{"formula": "(100) tetragonal PuOCl surface", "sg": "P4/nmm", "case": "7.9 Å film", "xc": "PBEsol", "net magnetic moment μ [μB/atom]": 1.67}
{"formula": "W3Si4", "sg": "I4/mmm", "xc": "PET-MAD-S 1.6 (machine-learned potential)", "elastic stiffness constant C44 [GPa]": 200.5, "Poisson's ratio (Hill)": 0.203, "polycrystalline P-wave velocity [km s⁻¹]": 6.131, "transverse acoustic velocity vT in polycrystalline form [km s⁻¹]": 3.745, "θD from the mean sound velocity [K]": 514.9}
{"formula": "rhombohedral CuAg₃Ge₄P₄S₄", "sg": "R3m", "xc": "PBEsol", "bulk modulus [GPa]": 76}
{"formula": "monoclinic In₆AlSb₇", "sg": "Cm", "case": "Ge-for-In substitution (site 4 of 6), 1 in 18", "xc": "MACE-MPA-0 (machine-learned potential)", "energy of substitution [eV]": 0.80}
{"formula": "BeGeAs2", "sg": "I-42d", "case": "(110) surface, 7.6 Å film", "xc": "LDA", "remark": "doubtful: it includes the strain energy of another functional's geometry", "specific surface energy [J/m^2]": 1.11}
{"formula": "Sc5Co2Au", "sg": "Fmmm", "case": "Li substituting for Au, 1 in 4", "xc": "PBEsol", "energy of substitution [eV]": 2.48}
{"formula": "triclinic Ga₂Al₂N₃As", "sg": "P1", "case": "neutral Al-on-As antisite defect (next to 1 Al and 3 Ga), 32-atom cell, from the pure elements", "xc": "PBEsol", "formation enthalpy [eV]": 2.23}
{"formula": "B1 ScSe", "xc": "PBEsol", "E_f [eV per atom]": -1.68}
{"formula": "(100) tetragonal Pt₂AgZn₂ surface", "sg": "P4/mbm", "case": "3.7 Å film", "xc": "r2SCAN", "mean nearest-neighbour distance [Å]": 2.565, "height difference between the highest and lowest nuclei in the film [Å]": 2.228, "separation of the closest pair of atoms [Å]": 2.533}
{"formula": "tetragonal TiNi₅Si", "sg": "P4/mmm", "case": "neutral Ni monovacancy (11-fold site), 28-atom cell", "xc": "vdW-DF-cx", "density of states within about 0.4 eV of the Fermi energy [states/eV per atom]": 0.403}
{"formula": "(101̄1) hexagonal ScTi₃In₃ surface", "sg": "P6₃/m", "case": "7.8 Å film", "xc": "r2SCAN", "work function [eV]": 3.96}
{"formula": "(100) orthorhombic LaCuS₂ surface", "sg": "Pnma", "case": "7.2 Å film", "xc": "HSE06", "valence band maximum below the vacuum level [eV]": 5.72}
{"formula": "tetragonal Hf₃ZrW₄Ag₄", "sg": "I4mm", "xc": "HSE06", "density of states within about 0.4 eV of the Fermi energy [states/eV per atom]": 0.371}
{"formula": "(112̄0) rhombohedral TiTa₂NbMo₄ surface", "sg": "R3̄m", "case": "9.0 Å film", "xc": "r2SCAN", "work function [eV]": 4.60}
{"formula": "triclinic TiTeSe₄O₁₂", "sg": "P1̄", "xc": "PBE0-1/3", "power reflection coefficient at 589 nm [%]": 10.95, "RI at 589 nm": 1.989, "extinction coefficient at 589 nm": 0.000, "RI at 193 nm": 2.172, "extinction coefficient at 193 nm": 1.266}
{"formula": "rhombohedral Cd₂Zn₂S₃Te", "sg": "R3m", "xc": "PBEsol", "elastic stiffness constant C44 [GPa]": 12.92, "Poisson's ratio (Hill)": 0.359, "polycrystalline P-wave velocity [km s⁻¹]": 4.058, "transverse acoustic velocity vT in polycrystalline form [km s⁻¹]": 1.903, "θD from the mean sound velocity [K]": 221.5}